Calculations on nickel in an interstitial position (Ni$_\text{i}$) in B3 AlP (μ$_{i}$ = μ$_{i}$(pure element) for every species) with hybrid DFT (HSE06) (remark: a lower state may be missing; a hybrid suits this metal reservoir poorly; not checked against measurements) yield a formation energy with the Fermi level at midgap of 0.75 eV, an equilibrium charge state for a mid-gap Fermi level of 0.00 e, a ΔE$_{f}$(q = +1) with the Fermi energy at the VBM of -0.34 eV and a ΔE$_{f}$(q = 0) with the Fermi energy at the VBM of 0.75 eV.

Calculations on iridium at the titanium position (Ir$_\text{Ti}$) in anatase TiO$_{2}$ (dopant-favourable growth limit, (Δμ_Ir, Δμ_Ti) = (-0.66, -7.8) eV with respect to the elements) with r2SCAN with HSE06 band edges (remark: not checked against measurements) yield a formation energy with the Fermi level at midgap of 1.19 eV.

Calculations on nitrogen at the fluorine position (N$_\text{F}$) in rhombohedral AlF$_{3}$ (μ$_{i}$ = μ$_{i}$(pure element) for every species) with rev-vdW-DF2 with HSE06 band edges (remark: not checked against measurements) yield a formation energy with the Fermi level at midgap of 7.73 eV and an equilibrium charge state for a mid-gap Fermi level of 0.00 e.

With rev-vdW-DF2 with HSE06 band edges, we obtain for chlorine at the oxygen position (Cl$_\text{O}$) in monoclinic ZrO$_{2}$ (4e Wyckoff site, 3 Zr + 1 O neighbours, mean distance 2.21 Å, chemical potentials set to the elemental phases) (remark: not converged with the cell's size; not checked against measurements) a formation energy with the Fermi level at midgap of 3.21 eV and an equilibrium charge state for a mid-gap Fermi level of 1 e.

Calculations on a substitutional phosphorus impurity (P$_\text{Te}$) in trigonal Te (μ$_{i}$ = μ$_{i}$(pure element) for every species) with rev-vdW-DF2 with HSE06 band edges (remark: an unsure finite-size correction; not checked against measurements) yield a formation energy with the Fermi level at midgap of 0.77 eV and an equilibrium charge state for a mid-gap Fermi level of -1 e.

Calculations on S on N's site in wurtzite AlN (P63mc) (with the pure elements as reservoirs) with r2SCAN with HSE06 band edges (remark: not converged with the cell's size; not checked against measurements) yield a formation energy with the Fermi level at midgap of 2.32 eV and an equilibrium charge state for a mid-gap Fermi level of 1 e.

With rev-vdW-DF2 with HSE06 band edges, we obtain for sodium in an interstitial position (Na$_\text{i}$) in monoclinic As$_{2}$Se$_{3}$ (P2$_{1}$/c, no. 14) (μ$_{i}$ = μ$_{i}$(pure element) for every species) (remark: a lower state may be missing; not checked against measurements) a formation energy with the Fermi level at midgap of -1.31 eV and an equilibrium charge state for a mid-gap Fermi level of 1 e.

Calculations on Zn on C's site in C (Fd-3m) (with the pure elements as reservoirs) with hybrid DFT (HSE06) (remark: not checked against measurements) yield a formation energy with the Fermi level at midgap of 9.70 eV, an equilibrium charge state for a mid-gap Fermi level of -1 e, a ΔE$_{f}$(q = +1) with the Fermi energy at the VBM of 9.41 eV, a ΔE$_{f}$(q = 0) with the Fermi energy at the VBM of 10.42 eV, a ΔE$_{f}$(q = -1) with the Fermi energy at the VBM of 12.35 eV and a ΔE$_{f}$(q = -2) with the Fermi energy at the VBM of 15.37 eV.

With rev-vdW-DF2 with HSE06 band edges, we obtain for sodium in an interstitial position (Na$_\text{i}$) in c-BN (μ$_{i}$ = μ$_{i}$(pure element) for every species) (remark: a lower state may be missing; not checked against measurements) a formation energy with the Fermi level at midgap of 13.49 eV and an equilibrium charge state for a mid-gap Fermi level of 1 e.

Calculations on interstitial Pd in 2H-WS2 (P63/mmc) (with the pure elements as reservoirs) with rev-vdW-DF2 with HSE06 band edges (remark: a lower state may be missing; not checked against measurements) yield a formation energy with the Fermi level at midgap of 1.46 eV and an equilibrium charge state for a mid-gap Fermi level of 0.00 e.

Calculations on Mo on Ga's site in zinc-blende GaAs (F-43m) (with the pure elements as reservoirs) with rev-vdW-DF2 with HSE06 band edges (remark: not checked against measurements) yield a formation energy with the Fermi level at midgap of 2.88 eV and an equilibrium charge state for a mid-gap Fermi level of 1 e.

With r2SCAN+rVV10 with HSE06 band edges, we obtain for yttrium at the hafnium position (Y$_\text{Hf}$) in 1T-HfS$_{2}$ (μ$_{i}$ = μ$_{i}$(pure element) for every species) (remark: not checked against measurements) a formation energy with the Fermi level at midgap of -0.12 eV and an equilibrium charge state for a mid-gap Fermi level of -1 e.

With rev-vdW-DF2 with HSE06 band edges, we obtain for selenium at the sulfur position (Se$_\text{S}$) in 3R-MoS$_{2}$ (site 3a, first shell 3 × Mo at 2.40 Å on average, μ$_{i}$ = μ$_{i}$(elemental)) (remark: not checked against measurements) a formation energy with the Fermi level at midgap of 0.39 eV and an equilibrium charge state for a mid-gap Fermi level of 0.00 e.

Calculations on aluminum in an interstitial position (Al$_\text{i}$) in In$_{4}$AsP$_{3}$ (P$\bar{4}$3m, no. 215) (ordered structure, atoms exchanged with the bulk elements) with hybrid DFT (HSE06) (remark: a lower state may be missing; not checked against measurements) yield a formation energy with the Fermi level at midgap of 1.56 eV, an equilibrium charge state for a mid-gap Fermi level of 3 e, a ΔE$_{f}$(q = +3) with the Fermi energy at the VBM of -0.16 eV, a ΔE$_{f}$(q = +2) with the Fermi energy at the VBM of 0.54 eV and a ΔE$_{f}$(q = +1) with the Fermi energy at the VBM of 1.58 eV.

With r2SCAN+rVV10 with HSE06 band edges, we obtain for interstitial Ni in 2H-WSe2 (P63/mmc) (with the pure elements as reservoirs) (remark: a lower state may be missing; not checked against measurements) a formation energy with the Fermi level at midgap of 1.14 eV and an equilibrium charge state for a mid-gap Fermi level of 0.00 e.

Calculations on Co on Y's site in YAl3N4 (Cm) (an ordered alloy, with the pure elements as reservoirs) with rev-vdW-DF2 with HSE06 band edges (remark: not checked against measurements) yield a formation energy with the Fermi level at midgap of 3.15 eV and an equilibrium charge state for a mid-gap Fermi level of 0.00 e.

With rev-vdW-DF2 with HSE06 band edges, we obtain for gallium at the aluminum position (Ga$_\text{Al}$) in InAl$_{7}$N$_{8}$ (Cm, no. 8) (chemically ordered alloy, 2a site, 4 N neighbors, mean bond length 1.91 Å, elemental reservoirs) (remark: not checked against measurements) a formation energy with the Fermi level at midgap of 1.92 eV and an equilibrium charge state for a mid-gap Fermi level of 0.00 e.

Calculations on rhodium at the silicon position (Rh$_\text{Si}$) in β-Si$_{3}$N$_{4}$ (μ$_{i}$ = μ$_{i}$(pure element) for every species) with rev-vdW-DF2 with HSE06 band edges (remark: not checked against measurements) yield a formation energy with the Fermi level at midgap of 7.01 eV and an equilibrium charge state for a mid-gap Fermi level of -1 e.

Calculations on tantalum at the silicon position (Ta$_\text{Si}$) in zincblende SiC (μ$_{i}$ = μ$_{i}$(pure element) for every species) with hybrid DFT (HSE06) (remark: a hybrid suits this metal reservoir poorly; not checked against measurements) yield a formation energy with the Fermi level at midgap of 2.08 eV, an equilibrium charge state for a mid-gap Fermi level of 1 e and a ΔE$_{f}$(q = +1) with the Fermi energy at the VBM of 0.96 eV.

Calculations on carbon at the aluminum position (C$_\text{Al}$) in Al$_{7}$BN$_{8}$ (Cm, no. 8) (ordered alloy, 4-fold N-coordinated 4b site, mean host bond length 1.90 Å, pure-element chemical potentials) with hybrid DFT (HSE06) (remark: not checked against measurements) yield a formation energy with the Fermi level at midgap of 5.66 eV, an equilibrium charge state for a mid-gap Fermi level of 1 e, a ΔE$_{f}$(q = +1) with the Fermi energy at the VBM of 3.13 eV and a ΔE$_{f}$(q = -1) with the Fermi energy at the VBM of 9.93 eV.

Calculations on gallium at the cadmium position (Ga$_\text{Cd}$) in cubic CdS (F$\bar{4}$3m, no. 216) (μ$_{i}$ = μ$_{i}$(pure element) for every species) with r2SCAN with HSE06 band edges (remark: not checked against measurements) yield a formation energy with the Fermi level at midgap of -0.46 eV and an equilibrium charge state for a mid-gap Fermi level of 1 e.

With r2SCAN with HSE06 band edges, we obtain for titanium at the gallium position (Ti$_\text{Ga}$) in wurtzite GaN (P6$_{3}$mc, no. 186) (μ$_{i}$ = μ$_{i}$(pure element) for every species) (remark: not checked against measurements) a formation energy with the Fermi level at midgap of -2.18 eV and an equilibrium charge state for a mid-gap Fermi level of 1 e.

Calculations on interstitial Mg in beta-Ga2O3 (C2/m) (with the pure elements as reservoirs) with hybrid DFT (HSE06) (remark: a lower state may be missing; not checked against measurements) yield a formation energy with the Fermi level at midgap of -1.83 eV, an equilibrium charge state for a mid-gap Fermi level of 2 e and a ΔE$_{f}$(q = +2) with the Fermi energy at the VBM of -6.06 eV.

Calculations on C on Al's site in YAG (Y3Al5O12) (Ia-3d) (on the 24d site with 4 O neighbours at a mean 1.77 Å, with the pure elements as reservoirs) with rev-vdW-DF2 with HSE06 band edges (remark: not checked against measurements) yield a formation energy with the Fermi level at midgap of 6.07 eV and an equilibrium charge state for a mid-gap Fermi level of 1 e.

Calculations on Pb on Ga's site in CuAu-ordered GaAlAs2 (P-4m2) (an ordered alloy, with the pure elements as reservoirs) with hybrid DFT (HSE06) (remark: not checked against measurements) yield a formation energy with the Fermi level at midgap of 1.75 eV, an equilibrium charge state for a mid-gap Fermi level of 1 e, a ΔE$_{f}$(q = +1) with the Fermi energy at the VBM of 0.82 eV, a ΔE$_{f}$(q = 0) with the Fermi energy at the VBM of 2.19 eV and a ΔE$_{f}$(q = -1) with the Fermi energy at the VBM of 3.87 eV.

Calculations on copper in an interstitial position (Cu$_\text{i}$) in tetragonal BaTiO$_{3}$ (μ$_{i}$ = μ$_{i}$(pure element) for every species) with rev-vdW-DF2 with HSE06 band edges (remark: the perfect host is probably unstable at 0 K; a lower state may be missing; not checked against measurements) yield a formation energy with the Fermi level at midgap of 2.32 eV and an equilibrium charge state for a mid-gap Fermi level of 2 e.

With r2SCAN with HSE06 band edges, we obtain for gallium at the aluminum position (Ga$_\text{Al}$) in zincblende AlAs (F$\bar{4}$3m, no. 216) (μ$_{i}$ = μ$_{i}$(pure element) for every species) (remark: not checked against measurements) a formation energy with the Fermi level at midgap of 0.37 eV and an equilibrium charge state for a mid-gap Fermi level of 0.00 e.

Calculations on Ru on Al's site in rhombohedral LaAlO3 (R-3c) (with the pure elements as reservoirs) with hybrid DFT (HSE06) (remark: a hybrid suits this metal reservoir poorly; not checked against measurements) yield a formation energy with the Fermi level at midgap of 6.16 eV, an equilibrium charge state for a mid-gap Fermi level of 0.00 e, a ΔE$_{f}$(q = +2) with the Fermi energy at the VBM of 1.84 eV, a ΔE$_{f}$(q = +1) with the Fermi energy at the VBM of 3.58 eV, a ΔE$_{f}$(q = 0) with the Fermi energy at the VBM of 6.16 eV and a ΔE$_{f}$(q = -1) with the Fermi energy at the VBM of 9.55 eV.

With r2SCAN+rVV10 with HSE06 band edges, we obtain for palladium in an interstitial position (Pd$_\text{i}$) in zincblende InAs (F$\bar{4}$3m, no. 216) (μ$_{i}$ = μ$_{i}$(pure element) for every species) (remark: a lower state may be missing; not checked against measurements) a formation energy with the Fermi level at midgap of 0.83 eV and an equilibrium charge state for a mid-gap Fermi level of 0.00 e.

Calculations on Sb on Se's site in cristobalite-like GeSe2 (I-42d) (with the pure elements as reservoirs) with r2SCAN+rVV10 with HSE06 band edges (remark: not checked against measurements) yield a formation energy with the Fermi level at midgap of 1.35 eV and an equilibrium charge state for a mid-gap Fermi level of 0.00 e.

With rev-vdW-DF2 with HSE06 band edges, we obtain for carbon at the oxygen position (C$_\text{O}$) in cubic Y$_{2}$O$_{3}$ (Ia$\bar{3}$, no. 206) (μ$_{i}$ = μ$_{i}$(pure element) for every species) (remark: not checked against measurements) a formation energy with the Fermi level at midgap of 9.09 eV and an equilibrium charge state for a mid-gap Fermi level of 2 e.

Calculations on phosphorus in an interstitial position (P$_\text{i}$) in w-InN (μ$_{i}$ = μ$_{i}$(pure element) for every species) with rev-vdW-DF2 with HSE06 band edges (remark: an unsure finite-size correction; a lower state may be missing; the guest may have taken a host atom's site; not checked against measurements) yield a formation energy with the Fermi level at midgap of -0.04 eV and an equilibrium charge state for a mid-gap Fermi level of 5 e.